Calculations on Fe<sub>2</sub>AgGa<sub>3</sub> in P4/mmm with HSE06 hybrid DFT (remark: doubtful: it relaxed to a cell whose proportions differ from the given one's by over 8%) yield a lowest optical phonon frequency at Γ (imaginary shown as negative) of 48.08 cm-1.

With rVV10, we obtain for Bi<sub>2</sub>Ge<sub>3</sub>S<sub>3</sub>Te<sub>3</sub> in R3m a formation energy of -0.21 eV/atom.

Calculations on Cr<sub>3</sub>AgS<sub>8</sub> in C2/m with DFT-LDA yield a DOS near E<sub>F</sub> (about ±0.4 eV) of 0.426 states/eV per atom, a spin polarisation in the vicinity of the Fermi level of 8.63 % and a maximum local spin moment of 2.528 Bohr magnetons.

With PET-OMat-S (machine-learned potential), we obtain for Ta<sub>2</sub>Pd<sub>4</sub>Ag<sub>3</sub> in C2/m a formation energy of -0.16 eV/atom.

Calculations on ordered AlP<sub>0.5</sub>Sb<sub>0.5</sub> in Fdd2 (chemically ordered, I-4) with HSE06 hybrid DFT yield a cell volume per atom of 24.4 A^3/atom.

With AM05, we obtain for CdSnSTe in I-4m2 a cell volume per atom of 25.6 A^3/atom.

Calculations on ordered VS<sub>0.5</sub>Se<sub>1.5</sub> in Pmn2<sub>1</sub> (-1.5% isotropic strain within the (001) plane) with rev-vdW-DF2 yield a cell volume per atom of 18.8 A^3/atom.

With HSE06+BSE, we obtain for ordered Mg<sub>0.5</sub>Zn<sub>0.5</sub>S in Pmc2<sub>1</sub> (ε = -3.6% along [010], all other strain components zero) a refractive index at λ = 589 nm from the Bethe–Salpeter equation of 2.396.

Calculations on Rh<sub>8</sub>Co in I4/mmm (under 6 GPa pressure) with DFT (PBEsol) (remark: doubtful) yield a maximum local spin moment of 1.385 Bohr magnetons.

Calculations on B<sub>8</sub>N<sub>2</sub>AsP<sub>3</sub>Sb<sub>2</sub> in C2 with DFT (PBEsol) yield a cell volume per atom of 11.3 A^3/atom.

With HSE06 hybrid DFT, we obtain for ZnV2O6 in C2 a threshold energy for strong absorption (10 per micrometer) of 4.376 eV, a R at 589 nm of 14.57 %, a refractive index at 589 nm of 2.235, a 589 nm extinction coefficient of 0.000, a refractive index at 193 nm of 2.608 and a 193 nm extinction coefficient of 1.400.

Calculations on YTiF<sub>6</sub> in Fm-3m (-0.5% isotropic strain within the (110) plane) with WC yield a DOS near E<sub>F</sub> (about ±0.2 eV) of 0.878 states/eV per atom, a spin polarisation in the vicinity of the Fermi level of 100 % and a maximum local spin moment of 0.883 Bohr magnetons.